compound & space group & system & method & remark & substitution energy [eV] \\
\hline
zircon-type LuVO4 & I41/amd & Ta substituting for Lu, 1 in 6 & vdW-DF-cx & doubtful: it includes the strain energy of another functional's geometry & 4.50 \\
monoclinic Sc5SbSe4 & C2/m & Cl replacing Se (site 1 of 2), substituted fraction x = 1/12 & PBEsol & - & 0.80 \\